Calculated properties

BEEF-vdW predicts that palladium at the platinum position in L1₂-ordered Pt3Ag (sublattice concentration 1/24) (remark: doubtful: it includes the strain energy of another functional's geometry) has a substitution energy of -0.09 eV. AM05 gives orthorhombic ordered Hf0.5Ti0.5TaSi (#26) a density of states within about 0.4 eV of the Fermi level of 0.561 states/eV per atom and an energy of mixing from TaTiSi and HfTaSi in the P4/mbm structure of 2.277 meV/atom. DFT (PBEsol) gives tin at the arsenic position in orthorhombic Pt5NiAs (#47) (sublattice concentration 1/4) a substitution energy of 0.01 eV. r2SCAN meta-GGA predicts that a tetragonal PtNi8(101) slab (#139) (12.8 Å thick film) has a density of states within about 0.2 eV of the Fermi level of 1.166 states/eV per atom, a spin polarisation near the Fermi level of -71.12 % and a largest spin moment on one atom of 0.939 μB. HSE06 hybrid DFT gives a neutral thallium self-interstitial in rhombohedral Na2AgTlF6 (#146) (30-atom host supercell) a calculated widest gap near the Fermi level of 1.072 eV and a calculated gap between filled and empty levels of 0.799 eV. HSE06 hybrid DFT gives a hexagonal ZrPdAg(11-20) slab (#194) (9.4 Å thick film) (remark: doubtful: it includes the strain energy of another functional's geometry) a surface energy of 1.44 J/m2. mBJ predicts that Bi substituting for Cu in delafossite CuInO2 (R-3m) (1 in 7) has a net spin moment of the cell of 2 μB and a largest spin moment on one atom of 0.489 μB. HSE06 hybrid DFT predicts that a neutral Sb vacancy in Zr2Sb (I4/mmm) (30-atom cell) has a density of states within about 0.4 eV of the Fermi level of 0.600 states/eV per atom. DFT (PBEsol) predicts that a tetragonal Zr8Au(100) slab (#139) (9.6 Å thick film) has a density of states within about 0.2 eV of the Fermi level of 1.298 states/eV per atom. optB88-vdW gives a rhombohedral CaCu3(11-20) slab (#166) (4.1 Å thick film) (remark: doubtful) a density of states within about 0.2 eV of the Fermi level of 0.364 states/eV per atom. MS1 gives a cubic Fr2PdH6(110) slab (#225) (6.4 Å thick film) (remark: doubtful: it includes the strain energy of another functional's geometry) a surface energy of 0.14 J/m2. DFT (PBEsol) gives monoclinic ordered SnSe0.25S0.25Te0.5 (#6) (remark: doubtful) a static dielectric constant of 61.0.